DFT results

At the DFT-HSE06 level, Be on Ga's site next to Li on Ga's site in β-Ga2O3 (C2/m) (charge 0, spin 1/2, on the Ga site with 4 O at a mean 1.84 Å and the Ga site with 4 O at a mean 1.84 Å, about C1 symmetry, nucleus: Ga with 4 O at 1.82 to 1.86 Å, 3.14 Å from the atom with the most spin) shows a ⁶⁹Ga nuclear quadrupole coupling eQV_zz/h of 19.0 MHz, an EFG asymmetry parameter η of 0.70, a ∫(ρ↑ − ρ↓) dV over the atom's Voronoi cell of -0.004 electrons, a s-projected spin magnetization within the atom's PAW sphere of -0.002 electrons, a site-projected net spin of p character (PAW sphere) of -0.004 electrons and an atomic d spin population ρd (PAW sphere) of 0.001 electrons.
According to DFT-HSE06, Be on Ga's site next to Fe on Ga's site in wurtzite GaN (P63mc) (charge 0, spin 3, about C1 symmetry, nucleus: Ga with 4 N at 1.94 to 1.96 Å, 3.22 Å from the atom with the most spin) (remark: a state with opposed spins is lower; not HSE06's ground state) has a ⁶⁹Ga nuclear quadrupole coupling eQV_zz/h of 2.23 MHz, an EFG asymmetry parameter η of 0.55, a ∫(ρ↑ − ρ↓) dV over the atom's Voronoi cell of 0.009 electrons, a s-projected spin magnetization within the atom's PAW sphere of 0.002 electrons, a site-projected net spin of p character (PAW sphere) of 0.005 electrons and an atomic d spin population ρd (PAW sphere) of 0.004 electrons.